When a slab model of the (100) surface of ordered W0.5Mo0.5 (roughly 8 Å in thickness, outermost Mo sites occupied by Ru) is calculated with hybrid DFT (HSE06), the work function is 4.05 eV.

When a (10-10)-oriented surface of OSc3 (R-3c) (4.8 Å thin film) is calculated with DFT (LDA), the work function is 3.02 eV.

We ran hybrid DFT (HSE06) on a slab model of the (110) surface of Ba3Ge4Zn2 (~8 Å thick, indexed on the ordered crystal's axes, outermost Zn replaced by Mg) and found that its work function is 2.76 eV.

We ran optB88-vdW on a (110)-oriented surface of CoCuNi (P4mm) (3.5 Å thin film) and found that its work function is 4.63 eV.